[transition-state theory on rev-vdW-DF2//r2SCAN+rVV10 (no better than guessing on published processes)] pristine Ru(0001) against a methylated amorphous SiO2 model of SiOCH bearing 2.8 Si-CH3 and 1.4 OH groups per nm², initial uptake of bis(ethylcyclopentadienyl)ruthenium after the inhibitor 3-hexyne (100 Pa; a layer with a one-molecule gap in each cell wherever it stays), P_prec = 10 Pa (remark: this method missed its lab check on sticking probabilities; first steps on ideal surfaces, not a film's selectivity; one patch of a glass that a learned potential made; the slab may have a lower form; this approach missed its lab check on selectivity; uptake on Ru(0001) is rough; uptake on SiOCH may be too high): log10 of the uptake rate on Ru(0001) over that on SiOCH (250 °C) = 10.9, log10 of the uptake rate on Ru(0001) over that on SiOCH (350 °C) = 8.4